Compound & Symmetry & System & Theory & Result \\
\hline
Zr3Ti3Ge2As & P-62m & +1% biaxial strain in the (0001) plane & LDA & density of states N(E) averaged over approximately E$_{F}$ ± 0.2 eV 0.391 states/eV per atom \\
Ti$_{3}$GaB$_{4}$ & Pmmm & - & HSE06 & density of states N(E) averaged over approximately E$_{F}$ ± 0.2 eV 0.247 states/eV per atom \\
ScIr$_{2}$Ga & Fm$\bar{3}$m & - & MS-B86bl & density of states N(E) averaged over approximately E$_{F}$ ± 0.2 eV 0.102 states/eV per atom \\
LaIrZn & P$\bar{6}$m2 & uniaxial strain ε = +2.4% along [1$\bar{1}$00] & HSEsol & density of states N(E) averaged over approximately E$_{F}$ ± 0.2 eV 0.407 states/eV per atom; average electron speed at the Fermi level 4.912 10⁵ m/s; strain energy per atom -1.230 meV per atom; uniaxial tensile stress (negative in compression) -0.975 GPa \\